a free-standing ZrO$_2$ slab (parent phase: monoclinic P21/c, orientation: (100), cation layers: 2) (no adsorbates) was studied in one-shot HSE06 on r2SCAN+rVV10 orbitals and geometries (remark: this method missed its lab check; the k-mesh can miss a band edge), where its ionisation energy from the bulk band edge (mean of both faces) equals 8.23 eV.

Within r2SCAN+rVV10, a free-standing (100) film of 7 cation layers cut from monoclinic (P21/c) HfO2 (bare) (remark: the same calculation in HSE06 missed its lab check; the k-mesh can miss a band edge) is found to have a bulk-referenced ionization potential on the side with the higher vacuum level of 7.92 eV and an E$_{vac}$ − E$_{VBM}$(bulk) on the side with the lower vacuum level of 7.69 eV.

a free-standing (001) film of 6 cation layers cut from monoclinic (P21/c) Hf0.5Zr0.5O2 (Hf and Zr in alternate planes, at -1.5% biaxial strain, bare) was studied in HSE06 on r2SCAN+rVV10 geometries (remark: this method missed its lab check; the k-mesh can miss a band edge), where its bulk-referenced ionization potential on the side with the higher vacuum level equals 8.60 eV and its E$_{vac}$ − E$_{VBM}$(bulk) on the side with the lower vacuum level equals 8.49 eV.